Calculated properties

r2SCANh gives an In dopant on a Sn site in SnGeSiN4 [Cc] (substitution level 1/4) (remark: doubtful: the moment doesn't fit the electron count, so bands are partly filled on this k-mesh) a calculated largest eigenvalue gap in the neighborhood of the Fermi level of 2.257 eV, a calculated energy gap between occupied and unoccupied states of 0.000 eV, a cell spin magnetic moment of 0.748 μ_B and a maximum spin magnetic moment on a single atom of 0.169 μ_B. HSE06+D3(BJ) predicts that Bi substituting for Se (site 4 of 6) in Cd3HgZnSe5 [P1] (1 in 20) (remark: doubtful: the run may have ended in a false, metastable or unconverged electronic or spin state) has a calculated largest eigenvalue gap in the neighborhood of the Fermi level of 0.409 eV, a calculated energy gap between occupied and unoccupied states of 0.000 eV, a cell spin magnetic moment of 0.000 μ_B and a maximum spin magnetic moment on a single atom of 0.000 μ_B. HSE06@PBE gives a neutral O vacancy defect (next to 2 Ge and 1 Sn) in SnGeO4 [Cmmm] (24 atoms/cell) a calculated largest eigenvalue gap in the neighborhood of the Fermi level of 2.358 eV and a calculated energy gap between occupied and unoccupied states of 2.358 eV. HSE06 predicts that a 2D sheet of InGaTe2 has a calculated largest eigenvalue gap in the neighborhood of the Fermi level of 2.269 eV and a calculated energy gap between occupied and unoccupied states of 2.269 eV. LDA predicts that a neutral Zr vacancy defect in HfGeZr2S8 [P-42m] (24 atoms/cell) has a calculated largest eigenvalue gap in the neighborhood of the Fermi level of 0.833 eV and a calculated energy gap between occupied and unoccupied states of 0.000 eV. HSE06@PBE gives a N dopant on an O site (site 5 of 5) in SiO2 [C2] (6.25% N doping) a calculated largest eigenvalue gap in the neighborhood of the Fermi level of 3.842 eV, a calculated energy gap between occupied and unoccupied states of 2.652 eV, a cell spin magnetic moment of 1 μ_B and a maximum spin magnetic moment on a single atom of 0.283 μ_B. Measurements on undoped SiO2 (phase not stated) find a band gap of 9.0 eV (300 K). B3LYP predicts that a neutral Hg vacancy defect (site 2 of 3) in HgCdS2 [Cm] (36 atoms/cell) has a calculated largest eigenvalue gap in the neighborhood of the Fermi level of 0.886 eV, a calculated energy gap between occupied and unoccupied states of 0.618 eV and a maximum spin magnetic moment on a single atom of 0.140 μ_B. PBE+D3(BJ) predicts that β-GaS [P63/mmc] has a calculated largest eigenvalue gap in the neighborhood of the Fermi level of 1.534 eV and a calculated energy gap between occupied and unoccupied states of 1.534 eV. As measured, it has a band gap of 2.5 eV. HSE06+D3(BJ)-ATM gives a neutral Nb vacancy defect in Li2TaNbO6 [R3] (40 atoms/cell) a calculated largest eigenvalue gap in the neighborhood of the Fermi level of 2.492 eV, a calculated energy gap between occupied and unoccupied states of 0.000 eV, a cell spin magnetic moment of 5 μ_B and a maximum spin magnetic moment on a single atom of 0.944 μ_B. PBE0@PBE gives Ga5AlP3As3 [P1] a calculated largest eigenvalue gap in the neighborhood of the Fermi level of 2.620 eV and a calculated energy gap between occupied and unoccupied states of 2.620 eV. LDA gives a sheet of Ga6SeS5 a calculated largest eigenvalue gap in the neighborhood of the Fermi level of 2.407 eV and a calculated energy gap between occupied and unoccupied states of 2.407 eV. PBE gives GeSi2N4 [P21/m] a calculated largest eigenvalue gap in the neighborhood of the Fermi level of 3.610 eV and a calculated energy gap between occupied and unoccupied states of 3.610 eV. GFN1-xTB (tight binding) gives GeSi9 [R3m] a calculated largest eigenvalue gap in the neighborhood of the Fermi level of 0.513 eV and a calculated energy gap between occupied and unoccupied states of 0.513 eV. PBE0 predicts that P substituting for Si (site 3 of 8) in Ge3Si4 [R3m] (4.17% P) has a calculated largest eigenvalue gap in the neighborhood of the Fermi level of 0.541 eV and a calculated energy gap between occupied and unoccupied states of 0.000 eV. HSE06@PBE gives neutral antisite Zn on the Te sublattice in Zn4S2SeTe [Pm] (32 atoms/cell) a calculated largest eigenvalue gap in the neighborhood of the Fermi level of 1.231 eV and a calculated energy gap between occupied and unoccupied states of 1.231 eV. HSE06@PBE predicts that a neutral O vacancy defect in MgAl2O4 spinel (28 atoms/cell) has a calculated largest eigenvalue gap in the neighborhood of the Fermi level of 3.491 eV and a calculated energy gap between occupied and unoccupied states of 3.491 eV.